{"compound": "fluorite TiO2", "space_group": "Fm-3m", "system": "at 6 GPa", "method": "LAK", "calculated band gap [eV]": 1.74, "experiment": "TiO2 (phase not stated) at ambient pressure: band gap 3.05 eV (above 800 K)"}
{"compound": "Ba3SrZr2Nb2O12", "space_group": "I4mm", "method": "PBE", "density of states within about 0.4 eV of the Fermi level [states/eV per atom]": 0.195}
{"compound": "Mo2Co3Si", "space_group": "No. 194", "method": "PBE", "lattice constant a [Å]": 4.761, "lattice constant c [Å]": 7.384}
{"compound": "Ga2InN3", "space_group": "No. 164", "method": "LDA", "calculated smallest direct gap [eV]": 1.043}